First-principles data

When Cs2NiCl5 (I4mm) is calculated with DFT (PBEsol), the ΔEf is -1.37 eV per atom.

We ran DFT (PBEsol) on Ag5Sn (Cmmm) and found that its ΔEf is -0.02 eV per atom.

When K2HgSnTe4 (I-42m) is calculated with HSE06 hybrid DFT, the ΔEf is -0.67 eV per atom.

We ran MACE-MPA-0 (machine-learned potential) on MnZnCr3AlSe8 (R3m) and found that its ΔEf is -0.62 eV per atom.

When SnGe4Si (I-4m2) is calculated with DFT-LDA (remark: doubtful: it includes the strain energy of another functional's geometry), the ΔEf is 0.06 eV per atom.

We ran HSE06 hybrid DFT on Y2FeC2 (C2/m) (remark: doubtful: it includes the strain energy of another functional's geometry) and found that its ΔEf is -0.24 eV per atom.

When Rh4Co6NiRu (P-1) is calculated with DFT (PBEsol), the ΔEf is 0.09 eV per atom.

When Ba4Cu2Au (C2/m) is calculated with r2SCAN meta-GGA, the ΔEf is -0.17 eV per atom.

We ran vdW-DF3-opt2 on ZnAl4As4Se (R3m) (remark: doubtful: it includes the strain energy of another functional's geometry) and found that its ΔEf is -0.53 eV per atom.

When Zr6CN2 (P-31m) is calculated with DFT (PBEsol), the ΔEf is -1.11 eV per atom.

We ran DFT (PBEsol) on Cd2Hg4S5Te (P3) and found that its ΔEf is -0.29 eV per atom.

We ran mBEEF on YMnFeSi2 (I-4m2) (remark: doubtful: it includes the strain energy of another functional's geometry) and found that its ΔEf is -0.58 eV per atom.

We ran r2SCAN meta-GGA on AgPd3Zn2Si4 (C2) and found that its ΔEf is -0.20 eV per atom.

We ran DFT-LDA on Nb2Au (P4/nmm) (remark: doubtful: it includes the strain energy of another functional's geometry) and found that its ΔEf is -0.11 eV per atom.

When Sr2GeO4 (P21/c) is calculated with DFT-LDA (remark: doubtful: it includes the strain energy of another functional's geometry), the ΔEf is -2.90 eV per atom.

We ran r2SCAN meta-GGA on ZrTi2In5 (I4/mmm) and found that its ΔEf is -0.31 eV per atom.

When Mg5Au6Ga (Immm) is calculated with DFT (PBEsol), the ΔEf is -0.56 eV per atom.

We ran r2SCAN meta-GGA on TiWRu6Al4 (Pmmm) and found that its ΔEf is -0.70 eV per atom.

We ran DFT (PBEsol) on Ag2TeSeS (Cm) and found that its ΔEf is 0.02 eV per atom.

We ran r2SCAN meta-GGA on MoWS3 (Pm) and found that its ΔEf is -0.72 eV per atom.

We ran HSE06 hybrid DFT on TiVS3 (P21/m) (remark: doubtful: it includes the strain energy of another functional's geometry) and found that its ΔEf is -1.31 eV per atom.

We ran SCAN on V6Pb2O (P-3m1) (remark: doubtful: it includes the strain energy of another functional's geometry) and found that its ΔEf is -0.38 eV per atom.

When MnAl3 (P42/mnm) is calculated with r2SCAN+rVV10 (remark: doubtful: it includes the strain energy of another functional's geometry), the ΔEf is -0.13 eV per atom. Measurements on MnAl3 (phase not stated) find a formation enthalpy of -15.3 kcal/mol (298 K).

When KAgF6 (R-3m) is calculated with DFT-LDA, the ΔEf is -1.57 eV per atom.